We ran DD-RSH-CAM on Fe_Ti in rhombohedral Pb₂ZrTiO₆ (lead zirconium titanium oxide) [R3m] and found that its distance from the Fe atom to its nearest neighbour, O (charge -4) is 2.01 Å and its displacement of the Fe atom from the lattice site (charge -4) is 0.06 Å.